Compound & Symmetry & Case & Method & Remark & Result \\
\hline
BaCa2Sn & Cmcm & +0.8% biaxial strain in the (001) plane & HISS & - & volume 41.2 Å³/atom \\
tetragonal Ag$_{2}$Bi$_{2}$ZrO$_{4}$Se$_{2}$ & I4/mmm, tetragonal & +1.5% equibiaxial strain in (001), other strain components zero & DFT-PBEsol & - & mean electron effective mass 0.20 m_e \\
tetragonal Ti$_{2}$Ru$_{2}$In & P4/mbm, tetragonal & - & DFT-PBEsol & - & theoretical band gap 0.00 eV \\
trigonal ordered In$_{0.5}$Ga$_{0.5}$BN$_{2}$ & P3m1, trigonal & - & MACE-MPA-0 (machine-learned potential) & without LO-TO splitting & highest zone-center phonon frequency 1065 cm-1 \\
tetragonal RuPt$_{6}$Ni & P4/mmm, tetragonal & - & HISS & - & net magnetic moment 0.83 μB/atom \\
trigonal Ti$_{3}$SSe$_{3}$Te$_{2}$ & P3m1, trigonal & same cell size and shape as Hf$_{3}$SSe$_{3}$Te$_{2}$ & rev-vdW-DF2 & doubtful: the average over energy may be far from the value at the Fermi level itself, and can even change the other way & density of states within about 0.2 eV of the Fermi level 0.487 states/eV per atom \\
ilmenite lithium niobate & - & +2.25% strain along [1-100], no Poisson relaxation & DFT-PBEsol & doubtful & mean electron effective mass 2.35 m_e \\
1T-germanium disulfide & - & - & HSE06+D3(BJ) & doubtful: it includes the strain energy of another functional's geometry & energy relative to the P3121 structure 17.20 meV/atom \\
rhombohedral MgMn$_{4}$S$_{3}$Se$_{2}$ & R3m, rhombohedral & - & DFT-r2SCAN & not the ground state & net magnetic moment 2.00 μB/atom \\
B2 PtAl & Pm-3m & - & EAM (force field) & without LO-TO splitting & highest zone-center phonon frequency 199 cm-1 \\
VIrCoGe & P4mm & - & DFT-PBEsol & doubtful: the cell is unstable against strain in DFT & elastic constant C11 142.5 GPa; elastic constant C12 310.7 GPa; elastic constant C13 181.1 GPa; elastic constant C33 405.8 GPa; elastic constant C44 49.12 GPa \\
orthorhombic ordered Cs$_{0.5}$K$_{1.5}$S & Fmmm, orthorhombic & - & DFT-HSE06 & - & formation energy -1.10 eV/atom \\